Simulation summary

| formula | space group | theory | remark | formation energy by the RPA [eV per atom] |
|---|---|---|---|---|
| Ti$_{3}$TeS$_{5}$ | P3m1 | the RPA on formation and cohesion (on r2SCAN's orbitals) | from hcp Ti | -1.29 |
| Dy$_{5}$BS$_{4}$ | I4/m | the RPA on formation and cohesion (on r2SCAN's orbitals) | - | -1.97 |